DFT results

Formula	Case	Method	Remark	Energy relative to AbbA BcB stacking [meV per unit cell]	vdW gap d_vdW (atomic plane to atomic plane) [Å]	Electrostatic potential offset between vacuum plateaus (top minus bottom) [mV]
parallel bilayer of H-WTe2 on GaS with its upper layer shifted 5/6 of the cell's long diagonal from AbbA AbA stacking	sites lettered from the bottom, anions in capitals, strained to a common lattice, AbbA BcB is at 1/3	r²SCAN+rVV10	not checked against measurements	34.87	3.759	-11.7